cadmium mercury zinc sulfide CdHgZn2S4 in P3m1, (11-20) slab, film thickness 6.0 Å
functional: PBE
surface energy σ: 0.28 J/m^2

YCBr, nanosheet
functional: PBE
work function Φ: 4.49 eV

pyrochlore Lu2Zr2O7 in Fd-3m
functional: PBEsol
remark: doubtful
mean bond length at the Lu site for 8-fold coordination: 2.392 Å

hexagonal Pd2Ge in P-62m, (10-10) surface, 5.8 Å film
functional: LDA
work function Φ: 4.99 eV

lead tin oxide PbSnO2 in R3m
functional: LDA
mean atomic volume: 17.5 A^3/atom

intermetallic LiSc2Pt in Fm-3m, Sc-site Y (YSc), 1 in every 16 substituted
functional: SCAN
density of states within about 0.4 eV of the Fermi energy: 0.618 states/eV per atom

Mo2S3Se in Pmn21, S-site Cl (ClS) (site 3 of 3), 1 in every 12 substituted
functional: PBE+D3(BJ)
a-axis lattice constant: 3.184 Å
b lattice parameter: 12.31 Å
c-axis lattice parameter: 5.508 Å
mean distance between the dopant and its 3 nearest neighbours: 2.523 Å
volume change per atom: 0.284 %

CdBiO2Cl, nanosheet
functional: RPBE+D3
ionization potential (IP): 6.50 eV

Sn2Ge7Si in Cm, neutral Li interstitial, 30-atom cell
functional: PBEsol
calculated HOMO-LUMO energy gap ΔE_HL: 0.000 eV

InS in R3m, sheet, 4 layers
functional: PBE+D3(BJ)
remark: doubtful
electron affinity: 4.87 eV

tantalum tungsten carbide Ta4WC5 in I4/m, (100) slab, film thickness 7.1 Å
functional: PBE
density of states within about 0.2 eV of the Fermi energy: 0.345 states/eV per atom

MgZnO2 in P3m1, Ni substituting for Zn, 1 in 9
functional: BLYP
total magnetization of the cell: 2 μ_B
max. atomic spin moment m_s: 1.548 μ_B

intermetallic ScCd3 in P63/mmc, (0001) slab, film thickness 7.2 Å
functional: WC
remark: doubtful: it includes the strain energy of another functional's geometry
surface energy σ: 1.08 J/m^2

aluminum indium phosphide AlIn3P4 in P-43m
functional: PBE
mass density: 4.133 g/cm3
mean nearest-neighbor separation: 2.470 Å
a-axis lattice constant: 5.838 Å
mean bond length at the Al site for 4-fold coordination: 2.410 Å
mean bond length at the In site for 4-fold coordination: 2.570 Å

manganese ruthenium phosphide MnRuP2 in Pmn21
functional: MACE-MPA-0 (machine-learned potential)
mean atomic volume: 12.5 A^3/atom

magnesium zinc oxide Mg3ZnO4 in P4/mmm, (110) slab, film thickness 10.6 Å
functional: LDA
calculated electronic band gap: 2.45 eV

In2TeSe in P63mc, In-site Sn (SnIn) (next to 1 In and 3 Se), 1 in every 16 substituted
functional: HSEsol
remark: doubtful
total magnetization of the cell: 0.000 μ_B
max. atomic spin moment m_s: 0.000 μ_B

Y2Nb2N4SeS in P-6m2, N-site C (CN) (3-fold site), x_C = 25%
functional: PBEsol
remark: doubtful
total magnetization of the cell: 0.344 μ_B
max. atomic spin moment m_s: 0.096 μ_B

copper tin oxide CuSnO2 in P4mm
functional: revPBE+D3(BJ)
density of states within about 0.2 eV of the Fermi energy: 0.421 states/eV per atom

aluminum indium arsenide Al3InAs4 in P-43m
functional: HSE06@PBE
calculated electronic band gap: 2.15 eV

Ru, slab model of the (0001) surface, thickness of about 9 Å, with substitution of the outermost Ru by Pd
functional: PBEsol+SOC
work function Φ: 5.18 eV

2H-MoTe2, nanosheet, 3-layer-thick film
functional: rev-vdW-DF2
ionization potential (IP): 4.95 eV
expt.: MoTe2 (P63/mmc): ionisation energy 4.9 eV ((0001) face, photoemission)

SnGe7 in P-43m, neutral Sn vacancy, 32-atom cell, Ge-rich
functional: PBE
E_f: 2.51 eV

hafnium zirconium selenide HfZr2Se6 in P-3m1, neutral Hf-site vacancy (VHf), periodic cell with 36 atoms
functional: PBE+D3(BJ)
average displacement of first-nearest-neighbor atoms away from the defect site: -0.050 Å
maximum host-atom displacement Δr_max: 0.077 Å

SnGeF4 in P21, nanosheet, layer number N = 1
functional: r2SCAN+rVV10+SOC
remark: doubtful
m_e*: 1.83 m_e

Cs in Fm-3m, (110) surface, 13.4 Å film
functional: MACE-MPA-0 (machine-learned potential)
surface energy σ: 0.00 J/m^2

Mo2CSi in Pmn21, (100) slab, film thickness 6.0 Å
functional: PBEsol
density of states within about 0.2 eV of the Fermi energy: 0.530 states/eV per atom

SnGeSeTe in R3m, Te-site S (STe), 1 in every 7 substituted
functional: PBEsol
a-axis lattice constant: 4.138 Å
c-axis lattice parameter: 21.27 Å
mean distance between the dopant and its 3 nearest neighbours: 2.518 Å
volume change per atom: -1.662 %

hafnium tin oxide HfSnO4 in Cmmm, (010) slab, film thickness 10.2 Å
functional: PBEsol
ionization potential (IP): 7.02 eV

magnesium lead fluoride MgPbF4 in P4/mmm
functional: PBEsol
a-axis lattice constant: 3.752 Å
c-axis lattice parameter: 5.703 Å
mass density: 6.362 g/cm3
mean nearest-neighbor separation: 2.278 Å
mean bond length at the Pb site for 8-fold coordination: 2.488 Å

cadmium zinc sulfide CdZnS2 in P3m1
functional: PET-OMat-S (machine-learned potential)
formation energy per atom: -0.70 eV atom⁻¹

hafnium zirconium nitride HfZrN2 in Pmmn, (100) slab, film thickness 4.7 Å
functional: PBEsol
surface energy σ: 2.79 J/m^2